Simulation summary

Compound; Symmetry; Functional; WF [eV]
FeCoNi2(103); P4/mmm, no. 123; DFT (r2SCAN); 4.67